DFT results

Formula & Space group & Functional & Remark & Result \\
\hline
PbPtSbO$_{6}$ & P312, No. 149 & MACE-MPA-0 (machine-learned potential) & - & bulk modulus 64 GPa \\
ZnBe$_{2}$SSe$_{2}$ & Cmc2$_{1}$, No. 36 & r²SCAN+rVV10 & doubtful: it includes the strain energy of another functional's geometry & formation energy -0.98 eV/atom \\